Computed values

With PBEsol, we obtain for tetragonal RbCdSb (No. 129) ((001) biaxial strain, ε = +1.2%) an atomic volume of 33 Å³/atom.